Computed values

A sulfur-vacancy complex in silicon-I (overall spin moment 0 μB when the defect charge is 0, 1 μB when it is -1) was studied in DD-r2SCAN (remark: the spin is unsure; a lower electronic state was found; other motions may carry the capture; the carrier changes its orbital on the way; such barriers missed their lab check, and real ones can be far lower), where its Marcus capture barrier (hole capture at charge -1) equals 0.80 eV.
The reaction HfCp(NMe2)3 → C11H22HfN3* + H* (by C-H scission; HfCp(NMe2)3 = (cyclopentadienyl)tris(dimethylamido)hafnium) at a full inhibitor layer of 1-octanethiol (bound by OctSH → C8H17S* + ½ H2; 6.1 per nm²) on clean (111) surface of copper (10 Pa gas pressure, 1.48 nm² cell) was studied in transition-state theory on rev-vdW-DF2//r2SCAN+rVV10 (remark: not checked against measurements; a structure isn't fully relaxed; a surface atom is drawn up, over an unknown barrier; from a constrained structure, not a true saddle; its electronic state is in doubt; with estimated vibrations), where its log10 of the rate constant of the reaction from the adsorbed state in s⁻¹ (250 °C) equals -30.1.
free-standing 2H-WS2 monolayer containing Ru_W beside V_S was studied in r2SCAN+rVV10 (remark: such values missed their lab check), where its transition level above valence band (+1/0) equals 0.20 eV, its transition level below conduction band (+1/0) equals 1.77 eV, its transition level relative to the vacuum level (+1/0) equals -5.75 eV, its transition level above valence band (0/-1) equals 1.77 eV, its transition level below conduction band (0/-1) equals 0.21 eV and its transition level relative to the vacuum level (0/-1) equals -4.19 eV.
Within harmonic transition-state theory on optB88-vdW//rev-vdW-DF2, the elementary step SiClI* + * → SiI* + Cl* on NbSi2(10-12) with Si termination (remark: the same calculation in rev-vdW-DF2 missed its lab check on barriers; a pose with a barely broken bond is lower) is found to have a log10 of the backward rate constant in s⁻¹ (300 °C, per site at unit coverages) of 2.9.
an O vacancy near the nitrided SiO2/4H-SiC interface (polar faces) (1.5 Å into the amorphous SiO2 from interface 2, the C face, (000-1), of 4H-SiC against nitrided SiO2, at a site bonded to 2 Si, Fermi level at the VBM of 4H-SiC, against O2 molecules) was studied in HSE (remark: one site in one model; not checked against measurements), where its formation energy (charge +2) equals 4.45 eV, its formation energy (charge +1) equals 5.22 eV and its formation energy (charge 0) equals 5.69 eV.
the gas-phase dissociative ionization e⁻ + TiCp2Me → TiCpMe⁺ + Cp + 2 e⁻ was studied in r2SCAN-D4//ωB97X-D3(BJ) (remark: not checked against measurements), where its thermochemical threshold energy at 0 K equals 10.05 eV.
the reaction BH2N(C(CH3)(NCH3))(CH3)* → BHN(C(CH3)(NCH3))(CH3)* + H* on Ru(10-15) was studied in harmonic transition-state theory on RPBE//rev-vdW-DF2, where its log10 of the forward rate constant in s⁻¹ (200 °C) equals 12.2, its log10 of the forward rate constant in s⁻¹ (300 °C) equals 12.4, its log10 of the forward rate constant in s⁻¹ (400 °C) equals 12.5 and its log10 of the reaction probability per collision from the gas (300 °C) equals 0.0.
Within rev-vdW-DF2, SiCl-covered Si-terminated IrSi(011) (cell axes b < a < c) (in-plane cell area 1.57 nm²) (remark: not checked against measurements) is found to have a mean formation energy per adsorbate (0.6 per nm², against SiH4(g), HCl(g) and H2(g)) of -1.89 eV, a mean formation energy per adsorbate (2.5 per nm², against SiH4(g), HCl(g) and H2(g)) of -2.16 eV, a mean formation energy per adsorbate (3.8 per nm², against SiH4(g), HCl(g) and H2(g)) of -2.13 eV, a mean formation energy per adsorbate (5.1 per nm², against SiH4(g), HCl(g) and H2(g)) of -2.10 eV, a mean formation energy per adsorbate (5.7 per nm², against SiH4(g), HCl(g) and H2(g)) of -2.01 eV and a mean formation energy per adsorbate (6.4 per nm², against SiH4(g), HCl(g) and H2(g)) of -1.91 eV.
Within ωB97M-V//ωB97X-D3(BJ), the gas-phase oxygen atom transfer reaction VOCl3 + CO → VCl3 + CO2 (remark: this method missed its lab check on activation energies; spin-contaminated; part of the path wasn't followed, so the barrier may be higher) is found to have a transition-state enthalpy at 298 K (relative to the separated reactants, singlet path) of 150.8 kJ/mol.
Within LAK on r2SCAN geometries, a Ga atom (bonded to 4 O and 1 H; to 4 O without the defect; 1.94 Å from the defect) at an O vacancy holding two H (charge 0; as two H on metals; the missing O was bonded to 3 Ga; nearest metals Ga at 1.9 Å, Ga at 2.0 Å, Ga at 2.4 Å, Ga at 3.3 Å and Ga at 3.4 Å) in amorphous Ga-Zn oxide (Ga:Zn = 2:1) (remark: such values missed their lab check; a learned potential made the glass) is found to have a quadrupole coupling C_Q of ⁷¹Ga of 26.0 MHz.
Within RPBE//rev-vdW-DF2, CH3O/Rh(111) (in-plane cell area 1.01 nm²) is found to have a mean formation energy per adsorbate (7.9 per nm², against CH4(g), H2O(g) and H2(g)) of 2.00 eV, a mean formation energy per adsorbate (8.9 per nm², against CH4(g), H2O(g) and H2(g)) of 2.17 eV and a mean formation energy per adsorbate (9.9 per nm², against CH4(g), H2O(g) and H2(g)) of 2.45 eV.
individual Ga atom on free-standing graphene with a pore-6 defect (six atoms of one ring removed) and 6 N substitutionals on the rim sites (at the saddle point for penetration through the sheet) was studied in r2SCAN+rVV10, where its distance from the sheet's mid-plane equals 0.00 Å, its Bader charge of Ga equals 0.78 e, its Hirshfeld moment of Ga equals 0.00 μB, its net spin moment equals 0 μB, its shortest Ga-N distance equals 2.57 Å and its deformation energy of the sheet equals 0.04 eV.
Within ωB97M-V//ωB97X-D3(BJ), gaseous RuMeCl2 (name: dichloro(methyl)ruthenium) is found to have a change in the anion's energy on relaxing from the neutral's geometry of -0.16 eV.
A Ga atom (neighbours O at 1.88, 1.91, 1.94, 1.95 and 1.96 Å; nearest metal Ga at 2.83 Å; 2.47 Å from the defect) at interstitial H (charge +1; as a hydroxyl; nearest metals Ga at 2.4 Å, Ga at 2.5 Å, Ga at 3.0 Å, Ga at 3.3 Å and Ga at 3.4 Å) in amorphous Ga2O3 was studied in HSE06 ΔSCF on r2SCAN geometries (remark: not checked against measurements; a learned potential made the glass; without the cell's charged background, about 0.2 eV higher per unit of positive charge), where its core-level Ga 2p binding-energy shift (relative to its element's mean in the defect-free film) equals 0.39 eV.
One Xe atom in amorphous C96H54 (a-C:H, [H] = 36 at.%) (lowest-energy site in one cell, centered 2.36 Å from the nearest atom of the pristine glass, shortest contact Xe–H 2.67 Å) was studied in PBE0-D3(BJ) on r2SCAN+rVV10 geometries (remark: not checked against measurements; the glass is a bond-switching model), where its solution energy (from the free gas, negative if bound) equals 0.43 eV.
A complex of a carbon vacancy and an oxygen substitutional on carbon in 3C-silicon carbide in No. 216 (lowest-energy structure taken separately for each charge) was studied in r²SCAN (remark: not checked against measurements), where its transition level above valence band (+2/+1) equals 0.95 eV, its pressure coefficient of the transition level's height above the valence band (+2/+1) equals -4 meV/GPa and its pressure coefficient of the transition level's depth below the conduction band (+2/+1) equals 1 meV/GPa.